Simulation summary

BaPbI2F2 (P4/nmm) by HSE06+D3 -> volume 26.1 Å^3/atom
LiAs5O12 (P21/m) by HSE06 -> volume 11.1 Å^3/atom
KYbLuF6 (P-6) by r2SCAN -> volume 13.0 Å^3/atom
Y4Rh4Si7 (Pmma) by r2SCAN -> ΔEf -1.03 eV atom⁻¹